* YbRu2P2 [I4/mmm], neutral Ru-on-Yb antisite, 25-atom cell: PBEsol (remark: doubtful: the average over energy may be far from the value at the Fermi level itself, and can even change the other way) density of states within about 0.4 eV of the Fermi energy 1.899 states/eV per atom
* TiHfZrTaSe8 [Cm]: r2SCAN+D3(BJ) Hf–neighbour distance averaged over the 6 closest atoms 2.644 Å, Zr–neighbour distance averaged over the 6 closest atoms 2.672 Å
* Sc4PdIn3 [P4/mmm], W_Sc defect (12-fold site), 25% W: LAK density of states within about 0.4 eV of the Fermi energy 0.893 states/eV per atom
* AuHS [Aem2], sheet, 3 layers: HSE06+D3 E_vac − E_VBM 5.38 eV
* (110) Hf2Mo2C3 surface [C2/m], 9.0 Å film: r2SCAN work function 2.91 eV
* Cd2SnGePSb3 [P1]: r2SCAN ΔH_f -0.06 eV/atom
* (010) NbW3Mo6 surface [P2_1/m], 4.4 Å film: PBEsol work function 4.51 eV
* Fe3Ga2 [R-3m], (10-11) surface, 13.5 Å film: HSE06 calculated band gap 0.00 eV
* (001) Ti6CO2 surface [Pnnm], 4.4 Å film: HISS work function 3.29 eV
* ordered SrS0.25Se0.75 [P2/c]: r2SCAN atomic volume 30.0 Å³/atom
* CoAl5 [I4/mcm], neutral Co interstitial, 24-atom cell, Al-rich: r2SCAN formation energy E_f 0.96 eV
* (100) SrScP surface [P4/nmm], 22.9 Å film: HSE06 work function 3.11 eV
* NiBiF5 [C2/c], Al_Ni defect, 1 in 4: PBEsol (remark: not the ground state) total magnetization of the cell 5 μB, maximum site-projected spin moment 1.457 μB
* VCr8 [I4/mmm]: r2SCAN+rVV10 (remark: doubtful: it includes the strain energy of another functional's geometry) ΔH_f 0.18 eV/atom
* Nb8W2Mo [C2/m]: MACE-MPA-0 (machine-learned potential) (remark: without LO-TO splitting) highest phonon wavenumber at q = 0 (without LO–TO splitting) 233 cm^-1
* Ta3NbW4 [Pmmm], neutral Ta vacancy (site 2 of 2), 32-atom cell: rSCAN density of states within about 0.4 eV of the Fermi energy 0.761 states/eV per atom